r2SCAN+rVV10 predicts that a surface Si atom (bonded to 3 N, and to F of the adsorbate; 0.2 Å below the adsorbate-free surface's top heavy atom) beside the adsorbed product of the step WF5* → WF4* + F* (earlier: WF6 dissociates at its bond to F) on bare β-Si3N4(0001) (coverage 0.67 per nm²) (remark: the surface is metastable, as it has a lower form; the product may have lower forms) has a length of the shortest silicon–nitrogen bond of 1.63 Å, a longest Si–N bond of 1.84 Å and a Si–F bond length to the adsorbate of 1.57 Å.